TiMoN2 (P-6m2, no. 187), at 6 GPa / r2SCAN / density of electronic states g(E) within roughly 0.2 eV on either side of the Fermi level 0.278 states/eV per atom / avg. Fermi velocity vF 2.222 10⁵ m/s
Ru4Rh (I4/mmm) / WC / density of electronic states g(E) within roughly 0.2 eV on either side of the Fermi level 1.056 states/eV per atom
CaPbSn2O6 (P4/mmm, no. 123) / PBEsol (remark: doubtful) / direction-averaged hole mass mh (harmonic mean) 1.701 m_e
TiNbCo4 (F-43m, no. 216), +1.5% biaxial strain in the (001) plane, other dimensions held / PBE / density of electronic states g(E) within roughly 0.2 eV on either side of the Fermi level 1.488 states/eV per atom / spin polarisation near the Fermi level -18.07 % / maximum local spin moment 0.508 μ_B / strain energy 7.949 meV/atom / mean in-plane stress σ∥ (positive = tensile) 6.651 GPa
TaW2MoS8 (P3m1) / r2SCAN+D3(BJ) / average volume per atom 18.3 Å3/atom
Mo2Se3Te (P3m1, no. 156), -2.4% biaxial strain in the (0001) plane / GLLB-SC (remark: doubtful) / direction-averaged hole mass mh (harmonic mean) 0.937 m_e
InGaSb2 (P3m1, no. 156) / PBEsol / wavenumber of the lowest-lying optical phonon at the Brillouin zone centre (negative if imaginary) 30.92 cm-1
MoReC2Te2 (P2/m, no. 10) / SevenNet-l3i5 (machine-learned potential) (remark: doubtful: it relaxed to a cell whose proportions differ from the given one's by over 8%) / formation enthalpy 0.71 eV per atom
In2GaS3 (P-3m1, no. 164) / LDA (remark: doubtful) / density of electronic states g(E) within roughly 0.2 eV on either side of the Fermi level 0.367 states/eV per atom
TaRu (P4/mmm), started as Cmmm / TPSS (remark: doubtful: it includes the strain energy of another functional's geometry) / formation enthalpy -0.30 eV per atom
H4NF (P6_3mc, no. 186) / r2SCAN+D4 / isotropic shear modulus μ (Hill approximation) 4.78 GPa / polycrystalline Young's modulus (Hill) 13.63 GPa / single-crystal elastic constant C11 38.63 GPa / single-crystal elastic constant C12 29.30 GPa / single-crystal elastic constant C13 26.55 GPa
HgSe (P3_121, no. 152), on the lattice of HgS / LDA (remark: doubtful) / density of electronic states g(E) within roughly 0.2 eV on either side of the Fermi level 0.396 states/eV per atom
LaMn4Sn2 (I4/mcm, no. 140) / PBE / net magnetic moment μ 0.97 Bohr magnetons per atom
MgZn3O4 (Cm, no. 8), +1.2% biaxial strain in the (100) plane / PBEsol (remark: without LO-TO splitting) / top zone-centre optical mode 533 cm-1
NaBiSSe (R3m) / PBE / isotropic shear modulus μ (Hill approximation) 22.16 GPa / polycrystalline Young's modulus (Hill) 55.49 GPa / single-crystal elastic constant C11 78.27 GPa / single-crystal elastic constant C12 23.52 GPa / single-crystal elastic constant C13 21.62 GPa
Ga2AlPAs2 (I-4m2, no. 119) / PBE+D4 / average volume per atom 22.0 Å3/atom
Hg2AuBi (F-43m, no. 216) / r2SCAN / average volume per atom 24.1 Å3/atom
TaReSe4 (P-6m2, no. 187) / PBE / density of electronic states g(E) within roughly 0.2 eV on either side of the Fermi level 0.748 states/eV per atom
Mo4Te3 (R-3m, no. 166), +1.6% biaxial strain in the (0001) plane / PBE / out-of-plane strain ε⊥ for the (0001) orientation -0.678 %
ScTeCl, 2D form, +1% biaxial strain in its plane / HSEsol / calculated E_gap 1.74 eV
ZrTi3S8 (C222, no. 21), -1% biaxial strain in the (001) plane / PBE / calculated E_gap 0.00 eV
Eu2SnTiO6 (P4/mmm, no. 123) / MACE-MPA-0 (machine-learned potential) (remark: without LO-TO splitting) / top zone-centre optical mode 730 cm-1
Ge5SiN8 (Pm), -2% biaxial strain in the (100) plane / PBEsol (remark: doubtful) / direction-averaged hole mass mh (harmonic mean) 3.237 m_e
Sc2V2NiAu (P4/mmm, no. 123) / PBE (remark: doubtful: it includes the strain energy of another functional's geometry) / formation enthalpy -0.15 eV per atom